Computed values

At the rVV10 level, InSiTe2S (space group C2) (remark: doubtful: the gap is so narrow that the bands may be inverted) shows a reciprocal of the direction-averaged inverse hole effective mass of 0.484 m_0. According to r2SCAN+rVV10, AgBO2 (space group C2/m) has a theoretical lowest direct band-gap energy E_dir of 2.075 eV. According to HSE06, Nb3CuAu2Zn6 (space group Cmmm) has a cell volume per atom of 15.5 Å³/atom. According to WC, Co4Ni4AsP3 (space group I4mm) has a cell volume per atom of 11.3 Å³/atom.